compound, functional, remark, log10(k_des/s⁻¹) at 200 °C, log10(k_des/s⁻¹) at 300 °C, log10(k_des/s⁻¹) at 400 °C
Zr(N(CH3)2)3Cp adsorbed on Al-terminated D023-ZrAl3(110), detailed balance with unit sticking on r2SCAN+rVV10//rev-vdW-DF2, the same calculation in rev-vdW-DF2 missed its lab check on binding energies, 2.9, 6.1, 8.3